Computed values

TaTe3 [No. 63]; optB86b-vdW; energy of formation: -0.3 eV per atom
GdCo2B2 [I4/mmm]; r2SCAN+DMFT at 600 K with a fixed double counting; resistivity's change with a tenth of the assumed scattering rate: 89 %
BiRuO4 [No. 14]; HSE06; calculated least direct gap: 1.45 eV
AgCu2SbTe4 [No. 121], (312) facet; r2SCAN+rVV10; surface energy: 0.5 J/m²
GaGeO3 [P-31m]; HSE06; volume: 12 Å³ per atom
MnAuSe4 [No. 10]; r2SCAN (remark: the magnetic order is undecided); largest atomic moment: 3.96 μB; magnetisation: 0.33 T; size of the spin polarisation at Fermi level: 93 %; lead of parallel spins over the best other order: 2 meV per magnetic atom
BiIn2Se4 [No. 74]; r2SCAN+rVV10; bulk modulus: 53 GPa
PbPdF4 [I4/mcm]; the Bethe-Salpeter equation for an X-ray absorption spectrum (on r2SCAN's bands); cross-section at the first peak of the F K edge by the Bethe-Salpeter equation: 1.13 Mb
olivine-type NaLuGeO4, gap: HSE06, wavelength: 589, thickness: 500; an independent-particle absorption spectrum (r2SCAN, shifted to HSE06's gap); calculated height of the onset of absorption above the band gap: 0.16 eV; refractive index at 589 nm: 1.75; birefringence at 589 nm: 0.026
MgAl2GeN4 [I-42m], element: Mg; an NMR calculation (GIPAW in PBEsol, calibrated on measured shifts); mean shift of ²⁵Mg: 87.1 ppm
Nd3Ga3Al2SnO14 [No. 150], (10-12) facet; r2SCAN; surface energy: 1.7 J/m²
Ta5Ge3 [No. 140]; r2SCAN; width of the hyperbolic range of photon energy: 0.00 eV; chroma C*: 4; lightness L*: 76; redness a*: -1; yellowness b*: 4; least plasma energy over polarisations: 3.89 eV
PbGa2O4 [Ama2]; Boltzmann equation in r2SCAN; share of the lattice thermal conductivity that is tunnelling between modes at 300 K by the Boltzmann equation in r2SCAN: 25.97 %; ratio of the best direction's lattice thermal conductivity to the worst's at 300 K by the Boltzmann equation in r2SCAN: 1.15; lattice thermal conductivity in r2SCAN at 300 K in the worst direction: 1.14 W/(m K); mean width of the phonons, as a share of their frequency, at 300 K by the Boltzmann equation in r2SCAN: 4.93 %; mean lattice thermal conductivity at 300 K by the Boltzmann equation in r2SCAN: 1.21 W/(m K)
Tc3Co4Ge [No. 139], (112) facet; r2SCAN; work function: 4.4 eV
Bi6FeNb3O18 [No. 1]; r2SCAN; volume: 14 Å³ per atom
ordered CuInSe1.5S0.5 [No. 5]; r2SCAN+rVV10; net moment: 0.0 μB per atom
Pt7Au2 [No. 162], (0001) facet; r2SCAN+rVV10; surface energy: 1.8 J/m²
rocksalt ScBi; derived from the Boltzmann equation for a metal (on r2SCAN's electron-phonon coupling, with PBEsol's spin-orbit correction); product of density and phonon-limited resistivity at 300 K: 191.0 μΩ cm g/cm³
HgTeO4 [No. 15]; r2SCAN; net moment: 0.0 μB per atom
Ti2S [No. 58]; r2SCAN; root-mean-square Fermi velocity: 2.12 10⁵ m/s; plasma frequency along a: 1.86 eV; plasma frequency along b: 1.99 eV; plasma frequency along c: 2.66 eV
LaAc4Pt4 [No. 12]; r2SCAN; density: 10.34 g/cm³; energy above competing phases: 9 meV/atom; cohesive energy: 5.69 eV/atom; states at Fermi level: 0.55 per eV per atom
AlN; r2SCAN, for one domain at 0 K; size of the longitudinal piezoelectric coefficient d along c: 5.0 pC/N
V3P [No. 86]; G0W0 from r2SCAN; lifetime of electrons at 2 eV by G0W0: 5.3 fs; inelastic mean free path of electrons at 2 eV by G0W0: 0.5 nm; inelastic mean free path of electrons at 5 eV by G0W0: 0.3 nm; lifetime of holes at 2 eV by G0W0: 4.6 fs; inelastic mean free path of holes at 2 eV by G0W0: 0.4 nm
AgBiO3 [No. 148]; r2SCANh; energy of formation: -0.6 eV per atom
Cu3AsO4 [No. 121]; r2SCAN, with independent particles; film's extinction coefficient k at 248 nm: 0.61; film's refractive index n at 248 nm: 1.91
SrCuScS3 [No. 63], (132) facet; r2SCAN; surface energy: 0.7 J/m²
CuV4O11 [Cm]; r2SCAN+U; volume: 12 Å³ per atom
HfMo2B2 [P4/mbm]; r2SCAN; density: 10.65 g/cm³; energy above competing phases: 144 meV/atom; cohesive energy: 6.51 eV/atom; states at Fermi level: 0.25 per eV per atom
NOBr [P21/c]; rev-vdW-DF2; volume: 20 Å³ per atom
2H-GaAs; r2SCAN, without spin-orbit coupling, over all directions; mean electron mass: 0.06 electron masses [experimental value: GaAs (phase not stated): electron mass = 0.066 m_e (at Γ)]
Pd6Ag3Sb [No. 12]; r2SCAN, from the optical spectrum; plasma energy of the free electrons: 4.45 eV
Ba2NiUO6 [Fm-3m]; r2SCAN+U (remark: without scattering by spins); lattice thermal conductivity along a at 300 K by the Boltzmann equation in r2SCAN+U: 4.59 W/(m K); lattice thermal conductivity along b at 300 K by the Boltzmann equation in r2SCAN+U: 4.59 W/(m K); lattice thermal conductivity along c at 300 K by the Boltzmann equation in r2SCAN+U: 4.59 W/(m K); lattice thermal conductivity in its best direction at 300 K by the Boltzmann equation in r2SCAN+U: 4.59 W/(m K); mean lattice thermal conductivity with one isotope of each element at 300 K by the Boltzmann equation in r2SCAN+U: 4.60 W/(m K)